First-principles data

At the optB88-vdW level, selenium replacing phosphorus (SeP) (9-fold site) in CaRu6P4 (P-6m2) (1-in-12 replacement) shows an electronic density of states near the Fermi level (within about 0.4 eV) of 0.559 states/eV per atom.